First-principles data

When interfacial P at coincident Ru(0001)/TaN(0001) (WC type, N-terminated) (A = 1.01 nm² per solute, coincidence lattice of 16:13 surface meshes, azimuthal rotation 13.9°, TaN strained by 2.2% and 2.2%) is calculated with r²SCAN (remark: not checked against measurements; an idealized interface, with no sites tried inside the TaN; the fracture surfaces are metastable), the solute segregation energy to the free TaN fracture surface relative to a substitutional site in bulk Ru (negative if bound) is -1.52 eV.

When Ga at the Σ7 (21-30)[0001] symmetric tilt grain boundary in hcp Ru (one solute atom per 0.61 nm²) is calculated with r²SCAN (remark: not checked against measurements; the host has moments that may be an artifact), the solute energy at the fracture surface, left in place after cleavage, relative to substitutional solution in bulk Ru (negative = segregates) is -1.76 eV.

We ran r²SCAN on interfacial P at coincident Ru(0001)/w-AlN(000-1) (N-terminated) (A = 0.76 nm² per solute, coincidence lattice of 4:3 surface meshes, azimuthal rotation 30°, AlN strained by 0.5% and 0.5%) (remark: not checked against measurements; an idealized interface, with no sites tried inside the AlN; includes a transfer of charge that parted faces wouldn't have) and found that its solute segregation energy to the free AlN fracture surface relative to a substitutional site in bulk Ru (negative if bound) is -3.17 eV.